Simulation summary

amorphous In-Ga-Zn oxide (In:Ga:Zn = 1:3:2), Ga atom (bonded to 5 O; to 4 O without the defect; 2.78 Å from the defect) at an O vacancy (charge +2; the missing O was bonded to 1 In, 1 Ga and 1 Zn; nearest metals Zn at 2.4 Å, In at 2.5 Å, Ga at 2.8 Å, Zn at 3.1 Å and Zn at 3.3 Å) by r2SCAN (remark: such values missed their lab check; a learned potential made the glass) -> ⁷¹Ga quadrupole coupling constant (C_Q) 33.3 MHz, quadrupolar asymmetry parameter ηQ 0.07
low-density a-InGaZnO₄ model with ρ = 4.75 g·cm⁻³, Ga atom (bonded to 4 O and 1 H; to 5 O without the defect; 2.16 Å from the defect) at an O vacancy holding one H (charge -1; as H on metal; the missing O was bonded to 1 In, 2 Ga and 1 Zn; nearest metals Ga at 1.9 Å, Ga at 2.2 Å, In at 2.3 Å, Ga at 2.9 Å and Zn at 3.0 Å) by HSE06 on r²SCAN geometries (remark: such values missed their lab check; a learned potential made the glass; metals trap two of the electrons, and in HSE06 such forms are almost never as stable as charge +1) -> ⁷¹Ga quadrupole coupling constant (C_Q) -26.2 MHz
glassy Ga₂O₃, Ga atom (bonded to 4 O at 1.84 to 1.93 Å), undefected host, quenched structure no. 4 by LAK on r²SCAN geometries (remark: such values missed their lab check; a learned potential made the glass) -> ⁷¹Ga quadrupole coupling constant (C_Q) -18.0 MHz
a-In–Ga–Zn–O with cation ratio In:Ga:Zn = 1:2:1, Ga atom (bonded to 5 O; 3.01 Å from the defect) at interstitial H (charge +1; as a hydroxyl; nearest metals In at 2.5 Å, Ga at 2.5 Å, In at 2.6 Å, Ga at 3.0 Å and Ga at 3.0 Å) by r2SCAN (remark: such values missed their lab check; a learned potential made the glass; includes a lasting rearrangement of the glass) -> ⁷¹Ga quadrupole coupling constant (C_Q) 9.4 MHz, quadrupolar asymmetry parameter ηQ 0.48